DFT results

* zinc-blende CdTe (F-43m): HSEsol magnetic moment 0.00 μ_B/atom
* defect chalcopyrite cadmium indium telluride: a fit to the RPA's screening (on r2SCAN's bands) inverse range of the dielectric screening 1.12 Å⁻¹